First-principles data

Q: What does SevenNet-l3i5 (machine-learned potential) give for La2SbO2 (I4/mmm, tetragonal)?
A: The enthalpy of formation is -2.73 eV atom⁻¹.